First-principles data

Task: estimate the PBE+D3 result for ZnCd$_3$Se$_4$O$_{12}$ (No. 2) (remark: doubtful: it includes the strain energy of another functional's geometry).
Answer: formation energy from the elements -1.06 eV atom⁻¹

Task: estimate the optB88-vdW result for HfTaSe$_4$ (No. 12) (remark: doubtful: it includes the strain energy of another functional's geometry).
Answer: formation energy from the elements -1.06 eV atom⁻¹

In experiments on MgAl2O4 (Fd-3m), the formation enthalpy is -2300.3 kJ/mol (spinel, 298 K).
Task: estimate the PBE result for MgAl2O4 spinel (Fd-3m) (remark: doubtful: it includes the strain energy of another functional's geometry).
Answer: formation energy from the elements -2.96 eV atom⁻¹

Task: estimate the PBE+D3(BJ) result for a sheet of La2PI2 (P-3m1) (1 layer).
Answer: formation energy from the elements -1.74 eV atom⁻¹

Task: estimate the LDA result for SnGeSe$_2$ (No. 26) (remark: doubtful: it includes the strain energy of another functional's geometry).
Answer: formation energy from the elements -0.26 eV atom⁻¹

Task: estimate the PET-MAD-S 1.6 (machine-learned potential) result for Ba$_3$Sr$_2$Al$_9$ (No. 160).
Answer: formation energy from the elements -0.28 eV atom⁻¹

Task: estimate the rVV10+SOC result for D022 NbAl3 (I4/mmm) (remark: doubtful: it includes the strain energy of another functional's geometry).
Answer: formation energy from the elements -0.42 eV atom⁻¹

Task: estimate the r2SCAN+D3(BJ) result for Sn$_3$Si$_2$GeO$_{12}$ (No. 3) (remark: doubtful: it includes the strain energy of another functional's geometry).
Answer: formation energy from the elements -2.05 eV atom⁻¹